Calculated properties

non-defect Zn-O bond near the interface of a-InGaZn<sub>4</sub>O<sub>7</sub> covered by a-HfO<sub>2</sub>, 1.9 Å into the amorphous InGaZn4O7 from interface 2, total charge 0, reaction: among the atoms of Zn-O + HF, a step that breaks Zn-O, Zn-F, O-Hf, Hf-O and O-H and forms Zn-F, O-Hf, O-H and Hf-O by r2SCAN+rVV10 (remark: one path at one site in one model; a more direct path may be much lower; may include a change elsewhere in the stack; an end point may not be fully relaxed; not checked against measurements) → TS energy referenced to the separated reactants, neutral site and gas-phase HF -0.20 eV